First-principles data

## aqueous conversion of [WF2(OH)3(H2O)]⁻ (octahedral, triplet) to [WF2(OH)3]⁻ (trigonal bipyramidal, triplet), balancing H2O in the liquid state
r²SCAN-D4/SMD//B3LYP-D4 with no outer waters results
remark: not checked against measurements
ΔG°(25 °C): -1.0 kJ/mol

## the aqueous conversion of [Bi(CH3N5)2(OH)2(H2O)]⁺ (roughly square pyramidal, singlet, ligand bound by 2 ring N, protonated at ring N ×2) to [Bi(CH2N5)(CH3N5)(OH)(H2O)3]⁺ (octahedral, singlet, ligand bound by 2 ring N, protonated at ring N), balanced by liquid water; ligand, in any protonation state: 5-aminotetrazolate
r²SCAN-D4/SMD//B3LYP-D4 with no outer waters results
remark: not checked against measurements
ΔG°(25 °C): 11.0 kJ/mol